Computed values

optB88-vdW predicts that a neutral Se vacancy defect (site 4 of 4) in trigonal SeTeW (#156) (36-atom cell) has a calculated gap between filled and empty levels of 0.096 eV.
PET-MAD-S 1.6 (machine-learned potential) gives Ge3Si3N8 (C2) a formation energy of -0.67 eV per atom.
DFT (PBE) predicts that monoclinic ordered Ga₀.₄Al₀.₆ (#12) (remark: doubtful) has a density of states within about 0.4 eV of the Fermi level of 0.361 states/eV per atom.
DFT (PBEsol) gives the (100) surface of monoclinic ordered Sc₀.₈Al₀.₂N (#12) (9.0 Å film) a work function of 3.41 eV.
DFT (PBEsol) gives a neutral Nb vacancy in ScNbSi4 (I4/mmm) (24-atom cell, from the pure elements) a formation energy of 2.15 eV.
DFT (PBE) predicts that a neutral Si vacancy defect (site 8 of 9) in trigonal CSi₃ (#156) (36-atom cell, C-rich) has a formation energy of -0.07 eV.
DFT-LDA gives an atomically thin sheet of S₂SeSn₄Te (remark: doubtful) an ionization potential of 4.51 eV.
PBEsol+D3(BJ) predicts that Te substituting for Sb (next to 4 Ga) in In3Ga3As4Sb2 (P3m1) (1 in 6) has a calculated gap between filled and empty levels of 0.000 eV.
Experimentally, ZnTe (F-43m) has a surface energy of 0.56 J/m² ((110) face, fracture energy, fracture experiments). DFT-LDA gives the (11-20) surface of wurtzite ZnTe (P63mc) (6.5 Å film) (remark: doubtful: it includes the strain energy of another functional's geometry) a surface energy of 0.46 J/m².
MACE-MPA-0 (machine-learned potential) predicts that ZrTiV2Co4Si4 (Pm) has a bulk modulus of 190 GPa.
DFT (PBEsol) gives the (11-20) surface of trigonal HgMgS₄Zn₂ (#156) (9.8 Å film) a calculated band gap of 1.78 eV.
r2SCAN meta-GGA gives substitutional Sn on the Pt site in 1T-PtSe₂ (#164) (under +2.4% of biaxial strain in the (0001) plane, 1 in 9) a density of states within about 0.4 eV of the Fermi level of 0.250 states/eV per atom.
r2SCAN+D3(BJ) predicts that neutral antisite Ge on the Si sublattice (next to 3 Ge and 1 Sn) in trigonal GeSiSn (#156) (24-atom cell) (remark: doubtful) has a density of states within about 0.4 eV of the Fermi level of 0.047 states/eV per atom.
DFT (PBEsol) gives zinc-blende Si₀.₅Ge₀.₅ a volume of 21.2 Å³ per atom.
optB86b-vdW gives the (11-20) surface of rhombohedral ordered Sn₀.₅Ge₀.₂₅Si₀.₂₅ (#160) (8.6 Å film, hydrogen-capped) an electron affinity of 3.70 eV.
DFT (PBEsol) predicts that CdZnSnO4 (Imma) has a lattice constant a of 6.171 Å, a lattice constant b of 6.415 Å and a lattice constant c of 9.070 Å.
r2SCAN meta-GGA gives LaY2H6F3 (R-3m) a formation energy of -1.83 eV per atom.
DFT (PBE) predicts that the (001) surface of rock-salt HfN (#225) (13.6 Å film) has a surface energy of 1.44 J/m².
PBE+D3(BJ) predicts that rhombohedral BiSbSeTe₂ (#160) has a lowest optical phonon at the zone centre (negative if imaginary) of 47.08 cm⁻¹.
PET-OMAD-S (machine-learned potential) gives HfZr2MoC4 (Cm) (remark: without LO-TO splitting) a highest zone-center phonon frequency of 680 cm⁻¹.
DFT-LDA gives orthorhombic AlAsINa (#69) a calculated band gap of 0.91 eV.
rVV10 gives a (010) film of TiVS2 (about 12 Å thick (on the ordered crystal's own axes), with Cr for the outermost Ti) (remark: doubtful) a work function of 3.76 eV.
DFT (PBEsol) gives the (100) surface of tetragonal NbO₅P (#129) (9.7 Å film) an ionization potential of 7.57 eV.
DFT (PBEsol) predicts that the (010) surface of Ag2O3 (Fdd2) (6.4 Å film) has a surface energy of 1.13 J/m².